{"compound": "reaction 5/2 ZrBr4(g) + Si2Cl6(g) + 5 H2(g) → ZrSi2(s) + 3/2 ZrCl4(g) + 10 HBr(g)", "method": "r2SCAN+rVV10//rev-vdW-DF2", "remark": "this method missed its lab check, putting depositions too far uphill", "E_elec(products) − E_elec(reactants) [eV]": 8.55, "Gibbs free energy change at 200 °C for gaseous reactants and products each at 1 bar [eV]": 6.28, "Gibbs free energy change at 300 °C for gaseous reactants and products each at 1 bar [eV]": 5.84, "Gibbs free energy change at 400 °C for gaseous reactants and products each at 1 bar [eV]": 5.42}
{"compound": "reaction 3 Pt(s) + AlH3(N(CH3)3)(g) → Pt3Al(s) + 1/2 N2(g) + 3 CH4(g)", "method": "r2SCAN+rVV10//rev-vdW-DF2", "remark": "this method missed its lab check, putting depositions too far uphill", "E_elec(products) − E_elec(reactants) [eV]": -4.84, "Gibbs free energy change at 200 °C for gaseous reactants and products each at 1 bar [eV]": -6.45, "Gibbs free energy change at 300 °C for gaseous reactants and products each at 1 bar [eV]": -6.78, "Gibbs free energy change at 400 °C for gaseous reactants and products each at 1 bar [eV]": -7.11}
{"compound": "reaction Cu(hfac)(cod)(g) + 3/2 [Al(N(CH3)2)3]2(g) + 7/2 H2(g) → CuAl2(s) + Al(N(CH3)2)2(hfac)(g) + cod(g) + 7 HN(CH3)2(g)", "system": "cod: 1,5-cyclooctadiene, hfac: hexafluoroacetylacetonate", "method": "RPBE//rev-vdW-DF2", "remark": "this method missed its lab check, putting depositions too far uphill", "E_elec(products) − E_elec(reactants) [eV]": -0.74, "Gibbs free energy change at 200 °C for gaseous reactants and products each at 1 bar [eV]": -3.46, "Gibbs free energy change at 300 °C for gaseous reactants and products each at 1 bar [eV]": -4.12, "Gibbs free energy change at 400 °C for gaseous reactants and products each at 1 bar [eV]": -4.76}
{"compound": "reaction Rh(MeCp)(chd)(g) + 3 N2H4(g) → Rh(s) + C6H6(g) + 6 HCN(g) + 15/2 H2(g)", "system": "chd: 1,3-cyclohexadiene", "method": "rev-vdW-DF2", "remark": "this method missed its lab check, putting depositions too far uphill", "E_elec(products) − E_elec(reactants) [eV]": 6.86, "Gibbs free energy change at 200 °C for gaseous reactants and products each at 1 bar [eV]": -2.20, "Gibbs free energy change at 300 °C for gaseous reactants and products each at 1 bar [eV]": -3.66, "Gibbs free energy change at 400 °C for gaseous reactants and products each at 1 bar [eV]": -5.15}
{"compound": "reaction Ir(acac)3(g) + 3/4 CH3OH(g) → Ir(s) + 3 Hacac(g) + 3/4 CO(g)", "system": "Hacac: acetylacetone (enol), acac: acetylacetonate", "method": "rev-vdW-DF2", "remark": "this method missed its lab check, putting depositions too far uphill", "E_elec(products) − E_elec(reactants) [eV]": -0.20, "Gibbs free energy change at 200 °C for gaseous reactants and products each at 1 bar [eV]": -2.17, "Gibbs free energy change at 300 °C for gaseous reactants and products each at 1 bar [eV]": -2.53, "Gibbs free energy change at 400 °C for gaseous reactants and products each at 1 bar [eV]": -2.89}
{"compound": "reaction 3 Hf(N(CH3)2)3Cp(g) + 4 NH3(g) → Hf3N4(s) + 3 CpH(g) + 9/2 C2H4(g) + 9 HCN(g) + 18 H2(g)", "method": "RPBE//rev-vdW-DF2", "remark": "this method missed its lab check, putting depositions too far uphill", "E_elec(products) − E_elec(reactants) [eV]": 19.13, "Gibbs free energy change at 200 °C for gaseous reactants and products each at 1 bar [eV]": -3.44, "Gibbs free energy change at 300 °C for gaseous reactants and products each at 1 bar [eV]": -7.15, "Gibbs free energy change at 400 °C for gaseous reactants and products each at 1 bar [eV]": -10.87}
{"compound": "overall reaction MoCl5(g) + (5/4) SiH4(g) → Mo(s) + (5/4) SiCl4(g) + (5/2) H2(g)", "method": "optB88-vdW//rev-vdW-DF2", "remark": "this method missed its lab check, putting depositions too far uphill", "E_elec(products) − E_elec(reactants) [eV]": -3.05, "Gibbs free energy change at 200 °C for gaseous reactants and products each at 1 bar [eV]": -3.71, "Gibbs free energy change at 300 °C for gaseous reactants and products each at 1 bar [eV]": -3.84, "Gibbs free energy change at 400 °C for gaseous reactants and products each at 1 bar [eV]": -3.96}
{"compound": "reaction ZrCpCl3(g) + 99/16 [Al(CH3)2Cl]2(g) → ZrAl3(s) + 17/4 Al(CH3)2Cp(g) + 41/8 AlCl3(g) + 65/4 H2(g)", "method": "rev-vdW-DF2", "remark": "this method missed its lab check, putting depositions too far uphill", "E_elec(products) − E_elec(reactants) [eV]": 18.32, "Gibbs free energy change at 200 °C for gaseous reactants and products each at 1 bar [eV]": 5.48, "Gibbs free energy change at 300 °C for gaseous reactants and products each at 1 bar [eV]": 3.41, "Gibbs free energy change at 400 °C for gaseous reactants and products each at 1 bar [eV]": 1.34}
{"compound": "the reaction NiCp(NO)(g) + 3/2 chd(g) → Ni(s) + 3/2 C6H6(g) + CpH(g) + 1/2 N2(g) + H2O(g)", "system": "chd: 1,3-cyclohexadiene", "method": "optB88-vdW//rev-vdW-DF2", "remark": "this method missed its lab check, putting depositions too far uphill", "E_elec(products) − E_elec(reactants) [eV]": -2.72, "Gibbs free energy change at 200 °C for gaseous reactants and products each at 1 bar [eV]": -3.79, "Gibbs free energy change at 300 °C for gaseous reactants and products each at 1 bar [eV]": -3.99, "Gibbs free energy change at 400 °C for gaseous reactants and products each at 1 bar [eV]": -4.20}
{"compound": "TiF4(g) + 12 SiH2I2(g) → TiSi2(s) + 6 SiI4(g) + 4 SiH3F(g) + 6 H2(g)", "method": "RPBE//rev-vdW-DF2", "remark": "this method missed its lab check, putting depositions too far uphill", "E_elec(products) − E_elec(reactants) [eV]": 0.99, "Gibbs free energy change at 200 °C for gaseous reactants and products each at 1 bar [eV]": 0.35, "Gibbs free energy change at 300 °C for gaseous reactants and products each at 1 bar [eV]": 0.24, "Gibbs free energy change at 400 °C for gaseous reactants and products each at 1 bar [eV]": 0.12}
{"compound": "5 Ti(CH3)Cl3 + 3 SiCl4 + 16 H2 → Ti5Si3 + 5 CH4 + 27 HCl (Ti5Si3 solid, all other species gaseous)", "method": "rev-vdW-DF2", "remark": "this method missed its lab check, putting depositions too far uphill", "E_elec(products) − E_elec(reactants) [eV]": 17.30, "Gibbs free energy change at 200 °C for gaseous reactants and products each at 1 bar [eV]": 12.70, "Gibbs free energy change at 300 °C for gaseous reactants and products each at 1 bar [eV]": 11.62, "Gibbs free energy change at 400 °C for gaseous reactants and products each at 1 bar [eV]": 10.58}
{"compound": "reaction 45/13 ZrAl3(s) + Al(CH3CH(CH2)CH3)3(g) → 37/13 Al4C3(s) + 45/13 ZrC(s) + 27/2 H2(g)", "method": "optB88-vdW//rev-vdW-DF2", "remark": "this method missed its lab check, putting depositions too far uphill", "E_elec(products) − E_elec(reactants) [eV]": -0.81, "Gibbs free energy change at 200 °C for gaseous reactants and products each at 1 bar [eV]": -10.34, "Gibbs free energy change at 300 °C for gaseous reactants and products each at 1 bar [eV]": -11.68, "Gibbs free energy change at 400 °C for gaseous reactants and products each at 1 bar [eV]": -13.07}
{"compound": "reaction 18/5 CuAl(s) + Al(C2H5)3(g) → 2/5 Cu9Al4(s) + 3/4 Al4C3(s) + 15/4 CH4(g)", "method": "r2SCAN+rVV10//rev-vdW-DF2", "remark": "this method missed its lab check, putting depositions too far uphill", "E_elec(products) − E_elec(reactants) [eV]": -2.96, "Gibbs free energy change at 200 °C for gaseous reactants and products each at 1 bar [eV]": -4.48, "Gibbs free energy change at 300 °C for gaseous reactants and products each at 1 bar [eV]": -4.74, "Gibbs free energy change at 400 °C for gaseous reactants and products each at 1 bar [eV]": -5.01}
{"compound": "the reaction 2 Ni(CH2CHCH2)2(g) + 3 Al(CH3)3(g) → Ni2Al3(s) + 4 CH3CHCH2(g) + 13/4 C2H4(g) + 5/2 CH4(g)", "method": "rev-vdW-DF2", "remark": "this method missed its lab check, putting depositions too far uphill", "E_elec(products) − E_elec(reactants) [eV]": -4.80, "Gibbs free energy change at 200 °C for gaseous reactants and products each at 1 bar [eV]": -7.16, "Gibbs free energy change at 300 °C for gaseous reactants and products each at 1 bar [eV]": -7.67, "Gibbs free energy change at 400 °C for gaseous reactants and products each at 1 bar [eV]": -8.16}
{"compound": "reaction Co(acac)3(g) + 4 SiH3Cl(g) → CoSi2(s) + 3 CH3CCH(g) + 2 SiCl2(g) + 6 CO(g) + 21/2 H2(g)", "system": "acac: acetylacetonate", "method": "optB88-vdW//rev-vdW-DF2", "remark": "this method missed its lab check, putting depositions too far uphill", "E_elec(products) − E_elec(reactants) [eV]": 15.96, "Gibbs free energy change at 200 °C for gaseous reactants and products each at 1 bar [eV]": 2.69, "Gibbs free energy change at 300 °C for gaseous reactants and products each at 1 bar [eV]": 0.33, "Gibbs free energy change at 400 °C for gaseous reactants and products each at 1 bar [eV]": -2.03}
{"compound": "reaction AlH(CH3)2(g) → 1/4 Al4C3(s) + H2(g) + 5/4 CH4(g)", "method": "RPBE//rev-vdW-DF2", "remark": "this method missed its lab check, putting depositions too far uphill", "E_elec(products) − E_elec(reactants) [eV]": -0.99, "Gibbs free energy change at 200 °C for gaseous reactants and products each at 1 bar [eV]": -1.39, "Gibbs free energy change at 300 °C for gaseous reactants and products each at 1 bar [eV]": -1.45, "Gibbs free energy change at 400 °C for gaseous reactants and products each at 1 bar [eV]": -1.52}